Sr3Pt4Sb4 [Immm] | r2SCAN+rVV10 | N(E_F) with SOC 0.33 per eV per atom